DFT results

According to PBE, CuSiSb₂ [P4/mmm] (remark: doubtful) has a ⟨vF⟩ of 10.17 10⁵ m/s. At the PBEsol level, LiMgPdSn-type CrFeCoGa shows a ⟨vF⟩ of 1.750 10⁵ m/s. According to PBE, anti-CdI2-type Ta₂C ((0001) in-plane biaxial strain of -2.4%) (remark: doubtful) has a ⟨vF⟩ of 3.654 10⁵ m/s. At the LDA level, Mn3Si [Pm-3m] (on the lattice of Ni3Si) (remark: doubtful) shows a ⟨vF⟩ of 2.388 10⁵ m/s. According to PBEsol, CoPtSi₂ [Pmm2] has a ⟨vF⟩ of 3.429 10⁵ m/s. At the PBEsol+SOC level, 2H-Au ((112̄0) in-plane biaxial strain of +0.8%) shows a ⟨vF⟩ of 11.38 10⁵ m/s. At the LDA level, YPb₂ [P6/mmm] shows a ⟨vF⟩ of 6.014 10⁵ m/s. At the LDA level, ThSi [P6₃/mmc] (-3% [0001] uniaxial strain) shows a ⟨vF⟩ of 2.429 10⁵ m/s and a uniaxial tensile stress (negative in compression) of -6.075 GPa. At the PBE level, WRuAgAl [F4̄3m] shows a ⟨vF⟩ of 2.927 10⁵ m/s. According to r2SCAN, NbIr [Pmma] (remark: doubtful) has a ⟨vF⟩ of 4.361 10⁵ m/s. According to optB88-vdW, simple cubic Bi (remark: doubtful) has a ⟨vF⟩ of 16.53 10⁵ m/s. According to LDA, CdGeP₂ [R3m] ((0001) in-plane biaxial strain of +1.5%) (remark: doubtful) has a ⟨vF⟩ of 3.624 10⁵ m/s.